Calculated properties

With PBEsol ΔSCF on r²SCAN+rVV10 geometries, we obtain for an O atom (in C6H20HfN3O3Zr; bonded to H, Zr and Hf) of the adsorbed product of the step Zr-O-H* + Hf(NMe2)4 → Zr-O-Hf(NMe2)3* + HNMe2 (earlier: ZrCl4 binds at O-H and loses Cl as HCl, then H2O replaces the grafted group's Cl with OH, releasing HCl (three times)) on (101)-oriented α-cristobalite SiO$_{2}$ with a single-silanol surface concentration of 4.9 × 10¹⁴ cm⁻² (surface coverage 0.61 nm⁻²) (remark: its lab check passed, but had no case like this; the product may have lower forms) an O 1s core ionization energy (relative to the vacuum level of the surface with no adsorbate, calibrated using one experimental peak) of 537.66 eV and an O 1s relative binding energy (substrate line set to zero) of -0.28 eV.